Crystal; Symmetry; System; observed; Theory; Remark; Result
Li3VTe4; P-43m; -; -; TASK; -; electron effective mass m* 2.15 mₑ
BaAl2TiO6; I-42m, no. 121; -; -; MACE-MPA-0 (machine-learned potential); without LO-TO splitting; highest phonon wavenumber at q = 0 (without LO–TO splitting) 755 1/cm
Cs2IrF6; P-3m1, no. 164; -; -; SevenNet-l3i5 (machine-learned potential); -; E_f -2.25 eV/atom
AgCu2I4; P-42m, no. 111; at 1 GPa; -; DFT-HSE06; -; density of states within about 0.2 eV of the Fermi energy 0.557 states/eV per atom
AsCl3; P21/c, no. 14; at 8 GPa; -; HSE06+D3(BJ); -; calculated VBM–CBM gap 3.74 eV
In5AlP5Sb; Pmm2, no. 25; -1% uniaxial strain along [100]; -; DFT-PBEsol; -; average volume per atom 25.7 Å3/atom
Ta2AlC MAX phase; -; -; Poisson's ratio = 0.2 (211 MAX phase), longitudinal speed of sound = 5350 m/s (211 MAX phase), transverse speed of sound = 3250 m/s (211 MAX phase), Debye temperature = 326 K (211 MAX phase, calorimetric); DFT-PBEsol; -; "single-crystal elastic constant C33 343.2 GPa; single-crystal elastic constant C44 162.7 GPa; Poisson's ratio from the Hill-averaged bulk and shear moduli 0.238; longitudinal wave speed c_L in a polycrystal 5.693 km/s; S-wave velocity of the polycrystalline material 3.339 km/s; elastic-constant Debye temperature T_D 456.1 K"
Cu2CaSiSSe3; Cm, no. 8; -; -; DFT-PBEsol; -; E_f -0.73 eV/atom